Calculated properties

Calculations on In2AlPAs2 [I-4m2] with SCAN+rVV10 yield an electron effective mass of 0.07 m₀.
With r2SCAN meta-GGA, we obtain for TlInCdGeSe4 [I222] an electron effective mass of 0.48 m₀.
With HISS, we obtain for Al4PAs3 [P3m1] an electron effective mass of 0.33 m₀.
Calculations on Al2BP2As [I-4m2] with DFT (PBEsol) yield an electron effective mass of 0.31 m₀.
With HISS, we obtain for HgZn3Se4 [P3m1] an electron effective mass of 0.12 m₀.
Calculations on zinc blende beryllium selenide [F-43m] with r2SCAN meta-GGA yield an electron effective mass of 0.35 m₀.
Calculations on In2SnTeO8 [Cmmm] with DFT-LDA yield an electron effective mass of 0.19 m₀.
Calculations on Ba2MgAs2 [Cmc21] with r2SCAN meta-GGA yield an electron effective mass of 0.43 m₀.
With TASK, we obtain for MgAgInSe3 [Cm] an electron effective mass of 0.21 m₀.
With DFT-LDA, we obtain for a sheet of InGaSSe [P3m1] (4 layers) an electron effective mass of 0.16 m₀.
Calculations on a freestanding sheet of magnesium iodide [R-3m] (3 monolayers) with HSE06+D3 yield an electron effective mass of 0.38 m₀.
Calculations on In4SiCS2 [I-42m] with MS1 yield an electron effective mass of 0.08 m₀.
With rev-vdW-DF2, we obtain for BiSbSeTe2 [R3m] an electron effective mass of 0.10 m₀.
Calculations on a freestanding sheet of γ-indium monoselenide (3 monolayers) with r2SCAN+D3(BJ) yield an electron effective mass of 0.16 m₀.
Calculations on Ba2PbF6 [Immm] with r2SCAN meta-GGA yield an electron effective mass of 0.93 m₀.
Calculations on ThOHCl [R-3m] with r2SCAN+D3(BJ) (remark: doubtful) yield an electron effective mass of 3.87 m₀.
Calculations on ZrTiNi2InSb [Fdd2] with r2SCAN meta-GGA (remark: doubtful) yield an electron effective mass of 0.65 m₀.
With HSE06 hybrid DFT, we obtain for RbNaCuAs [P21/m] an electron effective mass of 0.25 m₀.
Calculations on YHBrI [P-3m1] with HSE06+D3 (remark: doubtful: differences from other cells or methods may come from unequal k-meshes, smearings or other settings) yield an electron effective mass of 0.84 m₀.
Calculations on a sheet of PbAt2 [P63mc] (4 layers) with mBEEF yield an electron effective mass of 0.20 m₀.
With mBEEF, we obtain for KMg3CdP3 [Pmm2] an electron effective mass of 0.44 m₀.
Calculations on Bi2S2Se [Immm] with DFT (PBEsol) (remark: doubtful) yield an electron effective mass of 0.16 m₀.
Calculations on Mg3Lu2ScN3O3 [C2/m] with r2SCAN meta-GGA yield an electron effective mass of 0.25 m₀.
With r2SCAN meta-GGA, we obtain for Rb4HfTe4 [I-42m] an electron effective mass of 0.96 m₀.